Computed values

SrTlPb₂ [P4/mmm], wavelength: 532, thickness: 10 by DFT (PBEsol) -> chroma √(a*² + b*²) 1, solar-weighted absorptance of a planar surface 21 %, visible light transmission (VLT) at 10 nm film thickness 24 %, hyperbolic bandwidth 0.00 eV, 532 nm reflectivity contrast between light polarizations 4 points
Zn₂SbBF₄ [Pna2₁] by r2SCAN+rVV10 with independent particles and HSE06's gap, at long wavelengths -> zero-frequency birefringence at the independent-particle level 0.120, index of refraction n(λ → ∞) at the independent-particle level 2.05
Ca₂TiO₄ [Pbca] by r2SCAN meta-GGA -> formation energy -3.36 eV atom⁻¹
Sr₃TlAs₃ [Cm] by r2SCAN meta-GGA -> net spin moment 0.00 Bohr magnetons per atom